First-principles data

compound  system  theory  remark  binding energy of the occupied level numbered 6 from the HOMO, degenerate sets counted once [eV]  binding energy of the occupied level numbered 7 from the HOMO, degenerate sets counted once [eV]
gaseous GeMe2  name: dimethylgermanium  G0W0@ωB97X-D3(BJ)//ωB97X-D3(BJ)  not checked against measurements; a structure keeps a stray imaginary mode  21.8  22.6